Na₂LiFe₃O₆ (C2/m, No. 12) was studied in HSE06 (remark: doubtful: the cell and its end members may not have kept one structure), where its E_mix (ref. NaFeO₂ and LiFeO₂, both R-3m) equals 18.10 meV atom⁻¹.